Simulation summary

With BEEF-vdW on rev-vdW-DF2 geometries, we obtain for an ordered monolayer of the carboxylic acid C13H26O2 (R-COOH → RCOO* + H*, R = dodecyl, H* on a surface anion) on bare AlN(10-10) (remark: this kind of calculation missed its lab check) a packing density with the lowest energy per molecule among 2.59, 3.24 and 4.32 of 3.24 molecules/nm². Calculations on nitrogen vacancy near the Si4O5N2/Si(001) interface (1.7 Å deep in the a-Si4O5N2 layer measured from interface 1, bonded to 3 Si) with HISS (remark: one site in one model; the carrier is trapped on other atoms nearby; its rebonding leaves an atom further out short of a bond; the same calculation in HSE06 missed its lab check) yield a Fermi energy relative to the Si VBM at which charge states +1 and 0 are equally stable of 0.85 eV. Calculations on the product complex of the gas-phase reaction MoO2(acac)2 + SiH(NH2)3 → MoH(O)2(acac) + Si(NH2)3(OC(CH3)(CHC(O)(CH3))) (singlet; second reactant: a molecular model of a hydride on nitride; surface modeled: silicon nitride; acac: acetylacetonate) with ωB97X-D3(BJ) yield an entropy relative to the separated reactants at 298 K and 1 bar of -207.9 J/(mol K), a molybdenum–nitrogen interatomic distance for the additional bond joining the reactants of 2.41 Å, a MBO of the extra Mo–N bond between the two reactants of 0.37 and a Hirshfeld fragment charge (first reactant) of 0.01 e. Calculations on a single Ca interstitial in borosilicate glass containing four B per 15 Si atoms (charge state 0, ground-state site in each structural model, averaged over models) with r2SCAN+rVV10 on r2SCAN geometries (remark: not checked against measurements; the glass is a bond-switching model) yield a dissolution energy relative to bulk Ca of -1.02 eV and a solution energy relative to a free calcium atom of -3.25 eV. Calculations on one Cr adatom at the triangular-microfaceted B step of the Ag(111) surface with DFT (PBEsol) (remark: the same calculation in r2SCAN+rVV10 missed its lab check on barriers) yield a terrace hopping barrier, upper terrace of 0.039 eV, a step-edge diffusion barrier (hopping along the step's foot) of 0.277 eV, an energy barrier for an adatom at the upper step edge to hop down to the lower terrace of 0.470 eV, an EES (hopping), descent saddle relative to terrace saddle of 0.436 eV, an energy barrier for an adatom at the upper step edge to descend by exchange with a step-edge atom of 0.160 eV and an ESB for descent by exchange (descent transition state relative to terrace transition state) of 0.125 eV. With ωB97M-V//ωB97X-D3(BJ), we obtain for the gas-phase dissociation BMe2(Me-amd)⁻ → BMe2 + Me-amd⁻ (Me-amd: N,N'-dimethylacetamidinato) (remark: not checked against measurements; the ion is at best metastable; a dipole-bound anion wouldn't show in this basis) a 0 K dissociation energy of 2.75 eV. With transition-state theory with Eckart tunneling on PW6B95-D3(BJ)//ωB97X-D3(BJ), we obtain for the gas-phase oxidative addition Ru(CH3)Cp(CO) + CH4 → RuH(CH3)2Cp(CO) (remark: the same calculation in ωB97M-V missed its lab check on rates; one step's saddle wasn't found in DFT; may be far slower at low pressure) a log10 of the high-pressure-limit rate constant (cm³ molecule⁻¹ s⁻¹) at 100 °C of -17.5, a log10 of the high-pressure-limit rate constant (cm³ molecule⁻¹ s⁻¹) at 200 °C of -16.7, a log10 of the high-pressure-limit rate constant (cm³ molecule⁻¹ s⁻¹) at 300 °C of -16.2 and a log10 of the high-pressure-limit rate constant (cm³ molecule⁻¹ s⁻¹) at 400 °C of -15.8. With r2SCAN+rVV10, we obtain for a 2-atom Ta cluster on bare TaC(100) (lowest form found, unreacted with the surface) (remark: this method missed its lab check; the intact adatom is only metastable) a binding energy per atom relative to isolated adatoms (positive = bound) of 0.93 eV and a detachment energy of one atom to an isolated adatom of 1.87 eV. With HSE06 on r2SCAN geometries, we obtain for a Zn atom (bonded to 4 O; 3.79 Å from the defect) at interstitial H (charge -1; as a hydroxyl; nearest metals Zn at 2.6 Å, Zn at 2.7 Å, Zn at 2.9 Å, Ga at 3.0 Å and In at 3.2 Å) in amorphous InGaZnO_x (In/Ga/Zn molar ratio 1/3/6) (remark: such values missed their lab check; a learned potential made the glass; it may ionize in a larger cell; metals trap two of the electrons, and in HSE06 such forms are almost never as stable as charge +1; the sign means little, as η is near 1) a nuclear quadrupole coupling constant C_Q of ⁶⁷Zn of -12.1 MHz. With LAK with a full core hole on r2SCAN geometries, we obtain for an O atom (of a hydroxyl; neighbours Zn at 2.06 Å (which has 4 O), In at 2.28 Å (5 O), In at 2.38 Å (5 O); H at 0.981 Å; 0.98 Å from the defect) at interstitial H (charge +1; as a hydroxyl; nearest metals Zn at 2.4 Å, In at 2.7 Å, In at 2.7 Å, Zn at 2.9 Å and Zn at 3.0 Å) in amorphous In-Ga-Zn oxide (In:Ga:Zn = 2:1:3) (1 eV broadening, energy scale calibrated to ZnO's measured peak) (remark: such values missed their lab check; a learned potential made the glass) a leading-edge position of the O K-edge XAS at σ_abs = 0.25 Mb of 533.49 eV, a center of gravity of the O K-edge absorption from 528 to 548 eV of 539.06 eV, a photon energy of the 1st of 2 absorption maxima at the oxygen K edge of 535.2 eV and an O K-edge XAS peak position (peak 2 of 2) of 538.0 eV. With r2SCAN meta-GGA, we obtain for Si on Hf's site near the interface of Hf0.5Zr0.5O2/SiO2 on Si(001) (0.7 Å into the amorphous Hf0.5Zr0.5O2 from interface 2, the first interface of SiO2 with Hf0.5Zr0.5O2, at a site bonded to 6 O, Fermi level at the VBM of Si, against Si and hcp Hf) (remark: one site in one model; not converged with the cell's size; not checked against measurements) a defect formation energy in charge state 0 of 2.55 eV. With HSE06 ΔSCF on r2SCAN geometries, we obtain for an O atom (of a hydroxyl; neighbours Zn at 1.93 Å (which has 4 O), Ga at 1.94 Å (6 O); H at 0.973 Å; 0.97 Å from the defect) at interstitial H (charge -1; as a hydroxyl; nearest metals Zn at 2.3 Å, Ga at 2.4 Å, Zn at 2.9 Å, Ga at 2.9 Å and Ga at 3.1 Å) in a-GaZnO (Ga:Zn = 2:1) (remark: a learned potential made the glass; metals trap two of the electrons; includes a lasting rearrangement of the glass; without the cell's charged background, about 0.2 eV higher per unit of positive charge) an O 1s core-level binding energy shift relative to the O average in the defect-free film of 0.67 eV. Calculations on the gas-phase dissociative ionization e⁻ + ZnCpMe → ZnCp + CH3⁺ + 2 e⁻ with CCSD(T)//ωB97X-D3(BJ) (remark: not checked against measurements) yield a thermochemical reaction threshold ΔE(0 K) of 12.92 eV. With r2SCAN+rVV10, we obtain for Bi_Mo in free-standing monolayer 2H-MoTe2 (remark: such values missed their lab check) an E(+/0) - E_VBM of 0.06 eV, an E_CBM - E(+/0) of 1.11 eV, a position of the +1/0 defect transition level relative to E_vac of -5.01 eV, an E(0/−) - E_VBM of 0.68 eV, an E_CBM - E(0/−) of 0.50 eV and a position of the 0/-1 defect transition level relative to E_vac of -4.40 eV. Calculations on an MFM capacitor at V = 0 (film: Pca21 ZrO2 (001), both electrodes: TiC (111) with Ti termination) (thickness: 8 cation planes, electrodes: TiC (B1) strained to the film, model: abrupt single-domain, P reference: cubic fluorite) with RPBE on r2SCAN+rVV10 geometries (remark: the same calculation in r2SCAN+rVV10 missed its lab check; includes any change in the interface's bonding) yield a Φn(P away from electrode) − Φn(P toward electrode) of 0.12 eV. With RPBE-D3//r2SCAN+rVV10, we obtain for SiMe3(OMe) adsorbed on bare monoclinic HfO2(-111) (adsorbed as the whole molecule, 0.76 per square nanometre) (remark: not checked against measurements) an E_slab+ads − E_slab − E_ads,free of -1.09 eV.